DFT results

[r²SCAN] Li3 Pu2 S6 Y1 [No. 12]: mean atomic volume = 21.2 Å3/atom
[r²SCAN+rVV10] Be1 Po2 Rb2 [No. 72]: mean atomic volume = 38.0 Å3/atom